Computed values

DFT-r2SCAN run on Ba2CuPdO4 (#74) finished: maximum atomic magnetic moment μ_max = 0.48 μB, saturation magnetisation μ_0M_s = 0.00 T, energetic preference for ferromagnetism over the lowest-lying alternative ordering = -74 meV per magnetic atom